Computed values

Calculations on a nearest-neighbor C_Si–C_Si pair in beta-silicon nitride with DFT-HSE06 (remark: C_Si–C_Si(-4) may not be converged; C_Si(-4) can rearrange into a lower defect; some electrons of C_Si(-4) may be the host's own; C_Si(-4) may not be converged) yield a binding energy (positive if they attract) (Fermi level at the conduction band's bottom) of -0.11 eV.

With DFT-HSE06, we obtain for a nearest-neighbor Zn_Ga–C_O pair in beta-gallium oxide (C2/m) (remark: the host may rearrange around C_O–Zn_Ga(+5); C_O–Zn_Ga(+5) may not be converged; C_O(+5) may not be converged) a binding energy (positive if they attract) (Fermi level at the host's own trapped hole's level) of 3.83 eV.

With DFT-HSE06, we obtain for a nearest-neighbor N_i–Ta_Hf pair in monoclinic hafnium oxide (remark: Ta_Hf–N_i can rearrange into a lower defect; N_i can rearrange into a lower defect) a binding energy (positive if they attract) (Fermi level at the host's own trapped hole's level) of -0.14 eV, a binding energy (positive if they attract) (Fermi level at mid-gap) of 0.55 eV and a binding energy (positive if they attract) (between neutral defects) of 2.53 eV.

Calculations on a nearest-neighbor N_Si–As_Si pair in silicon with DFT-HSE06 yield a binding energy (positive if they attract) (Fermi level at the valence band's top) of 0.17 eV, a binding energy (positive if they attract) (Fermi level at mid-gap) of 1.21 eV, a binding energy (positive if they attract) (Fermi level at the conduction band's bottom) of 1.56 eV and a binding energy (positive if they attract) (between neutral defects) of 1.78 eV.

With DFT-HSE06, we obtain for a vacancy of O next to a vacancy of O in cubic Y2O3 (Ia-3) a binding energy (positive if they attract) (v_O(+2) + v_O(+2) → v_O–v_O(+4)) of -0.97 eV, a binding energy (positive if they attract) (v_O(+1) + v_O(+2) → v_O–v_O(+3)) of -0.41 eV, a binding energy (positive if they attract) (v_O(+1) + v_O(+1) → v_O–v_O(+2)) of -0.08 eV, a binding energy (positive if they attract) (v_O(0) + v_O(+1) → v_O–v_O(+1)) of 0.45 eV, a binding energy (positive if they attract) (v_O(0) + v_O(0) → v_O–v_O(0)) of 0.05 eV and a binding energy (positive if they attract) (v_O(-1) + v_O(0) → v_O–v_O(-1)) of 0.23 eV.

With DFT-HSE06, we obtain for a nearest-neighbor H_i–V_Hf pair in monoclinic HZO (Pc) (ordered mixed crystal) (remark: v_Hf–H_i(-5) may not be converged; v_Hf can rearrange into a lower defect) a binding energy (positive if they attract) (Fermi level at the conduction band's bottom) of 0.18 eV.

With DFT-r2SCAN, we obtain for a nearest-neighbor N_Ge–In_Ge pair in germanium a binding energy (positive if they attract) (In_Ge(-1) + N_Ge(+1) → In_Ge–N_Ge(0)) of 1.29 eV.

With DFT-r2SCAN, we obtain for a nearest-neighbor Sn_In–Hf_In pair in monoclinic IGZO (P2/m) (ordered mixed crystal) a binding energy (positive if they attract) (Hf_In(+1) + Sn_In(+1) → Hf_In–Sn_In(+2)) of -0.28 eV.

Calculations on a nearest-neighbor Ga_Si–B_Si pair in α-quartz silica with DFT-HSE06 yield a binding energy (positive if they attract) (Fermi level at mid-gap) of -0.99 eV and a binding energy (positive if they attract) (Fermi level at the conduction band's bottom) of -0.99 eV.

With DFT-HSE06, we obtain for a nearest-neighbor V_Si–Ti_Si pair in 4H-silicon carbide (P6_3mc) (remark: Ti_Si–v_Si can rearrange into a lower defect; v_Si can rearrange into a lower defect) a binding energy (positive if they attract) (Ti_Si(0) + v_Si(-2) → Ti_Si–v_Si(-2)) of 0.46 eV and a binding energy (positive if they attract) (Ti_Si(0) + v_Si(-3) → Ti_Si–v_Si(-3)) of 0.54 eV.

With DFT-HSE06, we obtain for a nearest-neighbor Si_Zr–La_Zr pair in monoclinic zirconia a binding energy (positive if they attract) (Fermi level at mid-gap) of 0.68 eV and a binding energy (positive if they attract) (between neutral defects) of 1.09 eV.

Calculations on a nearest-neighbor H_i–V_Si pair in zircon (ZrSiO4) with DFT-r2SCAN (remark: v_Si can rearrange into a lower defect) yield a binding energy (positive if they attract) (v_Si(-4) + H_i(+1) → v_Si–H_i(-3)) of 3.64 eV.

With DFT-r2SCAN, we obtain for N on O's site next to Na on Sn's site in alpha-SnO (P4/nmm) a binding energy (positive if they attract) (N_O(-1) + Na_Sn(-1) → N_O–Na_Sn(-2)) of -0.77 eV.

Calculations on a nearest-neighbor C_N–C_N pair in aluminum nitride with DFT-r2SCAN (remark: C_N–C_N(+4) may not be converged) yield a binding energy (positive if they attract) (C_N(+1) + C_N(+3) → C_N–C_N(+4)) of 3.52 eV.

Calculations on As on Ge's site next to interstitial H in rutile GeO2 (P42/mnm) with DFT-HSE06 yield a binding energy (positive if they attract) (Fermi level at the valence band's top) of -0.37 eV, a binding energy (positive if they attract) (Fermi level at mid-gap) of -0.37 eV, a binding energy (positive if they attract) (Fermi level at the conduction band's bottom) of 0.86 eV and a binding energy (positive if they attract) (between neutral defects) of 1.12 eV.

Calculations on a nearest-neighbor V_W–Ta_W pair in 2H-tungsten diselenide (P6_3/mmc) with DFT-r2SCAN (remark: Ta_W–v_W(-3) may not be converged) yield a binding energy (positive if they attract) (Ta_W(-1) + v_W(-2) → Ta_W–v_W(-3)) of -0.42 eV.

Calculations on a nearest-neighbor Ti_Al–La_Al pair in α-alumina (R-3c) with DFT-r2SCAN yield a binding energy (positive if they attract) (La_Al(+2) + Ti_Al(+1) → La_Al–Ti_Al(+3)) of -0.40 eV, a binding energy (positive if they attract) (La_Al(+1) + Ti_Al(+1) → La_Al–Ti_Al(+2)) of -0.04 eV, a binding energy (positive if they attract) (La_Al(0) + Ti_Al(+1) → La_Al–Ti_Al(+1)) of 0.34 eV, a binding energy (positive if they attract) (La_Al(0) + Ti_Al(0) → La_Al–Ti_Al(0)) of 0.15 eV and a binding energy (positive if they attract) (La_Al(0) + Ti_Al(-1) → La_Al–Ti_Al(-1)) of 0.34 eV.

With DFT-HSE06, we obtain for a nearest-neighbor N_O–Ga_Zn pair in zinc oxide a binding energy (positive if they attract) (Ga_Zn(+1) + N_O(0) → Ga_Zn–N_O(+1)) of 0.15 eV and a binding energy (positive if they attract) (Ga_Zn(+1) + N_O(-1) → Ga_Zn–N_O(0)) of 0.98 eV.

With PBE0, we obtain for N on O's site next to Zr on La's site in hexagonal La2O3 (P-3m1) (remark: the host may rearrange around N_O–Zr_La(+5); N_O–Zr_La(+5) may not be converged; N_O(+4) may not be converged) a binding energy (positive if they attract) (N_O(+4) + Zr_La(+1) → N_O–Zr_La(+5)) of 0.45 eV.

With DFT-HSE06, we obtain for a nearest-neighbor H_i–N_O pair in magnesium oxide (remark: N_O–H_i(+4) may not be converged; N_O(+4) may not be converged) a binding energy (positive if they attract) (Fermi level at the valence band's top) of -0.81 eV.